[PBEsol] Ta2Mo4C3N3 (Imm2, orthorhombic): line resistivity at 8 nm linewidth and 300 K (square cross-section, spin-orbit effects included) = 17.6 μΩ cm
[PBEsol] Lu3Sc4MgIr8 (Pm-3m, cubic): line resistivity at 8 nm linewidth and 300 K (square cross-section, spin-orbit effects included) = 18.3 μΩ cm